Calculated properties

| crystal | symmetry | case | method | remark | highest zone-center phonon [cm-1] |
|---|---|---|---|---|---|
| H4GeNCl3 | R3 | - | PBEsol+D3(BJ) | without LO-TO splitting | 3286 |
| CaMgZn2Al2 | P-3m1 | - | MACE-MPA-0 (machine-learned potential) | without LO-TO splitting | 257 |
| In₂LaNC₂ | P3̄m1, no. 164 | - | r2SCAN | without LO-TO splitting | 469 |
| Bi₂Ca | Cmcm, no. 63 | - | LDA | without LO-TO splitting | 176 |
| MgRaPH | P3m1, no. 156 | with the lattice vectors of RaMgAsH | PBEsol | without LO-TO splitting | 930 |
| TaSnTiSe₆ | P3m1, no. 156 | (101̄0) biaxial strain, ε∥ = +2%, ε⊥ = 0 | rVV10 | without LO-TO splitting | 259 |
| AlCd₂AgTe₄ | I4̄2m, no. 121 | at 1.5 gigapascals | HSEsol | without LO-TO splitting | 322 |
| ZrTi2Se6 | P-3m1 | -1.2% uniaxial strain along [1-100] | rVV10 | without LO-TO splitting | 277 |